First-principles data

Formula, Space group, Functional, "Optical dielectric constant (real part, 633 nm)", Imaginary part of the dielectric function at 633 nm
PuRh2Si2, I4/mmm, r²SCAN, -3.3, 19
ordered SrAu2Ga1.5Al0.5, P-4m2, r²SCAN, -9.8, 23
Mn5RuV4, P4/mmm, r²SCAN, 10, 22
In4PtRuSr2, Amm2, r²SCAN, -1.3, 14
Au3Sc4Sn, R-3m, r²SCAN, 3.1, 9.9
Au2Ge2SrY, P-3m1, r²SCAN, -5.2, 11
LaNiPtZn, R3m, r²SCAN, -5.7, 20
La2Pt4Sn3Sb, P-4m2, r²SCAN, -3.8, 17
UAu2Sn, I4/mmm, r²SCAN, -13, 22
Au2P2Sb, C2/m, r²SCAN, 8.1, 24
CaCu4Si2, I4/mcm, r²SCAN, 1.6, 11
Ga2RhSr, Pnma, r²SCAN, -2.0, 21
CaY2InN, P4/mmm, r²SCAN, 11, 13
B2FeO6Pb, R-3, r2SCAN+U, 6.1, 6.0
Ag2BaCa2Sn2, R-3m, r²SCAN, 10, 20
Au6La2Zn, P-3m1, r²SCAN, -11, 17
HfSTi2, Cmcm, r²SCAN, 2.5, 20
NiSnAs, Pmn21, r²SCAN, 2.5, 32
NNb2Pt, Cmcm, r²SCAN, 2.5, 31
HfN5Sc5, C2/m, r²SCAN, 0.47, 7.6
Ge4La3Rh4, Immm, r²SCAN, 0.05, 13
Y3Mg3Zn8, Immm, r²SCAN, -11, 15
CaCuMg, P21/c, r²SCAN, -16, 8.6
AgErSn, P63mc, r²SCAN, 15, 34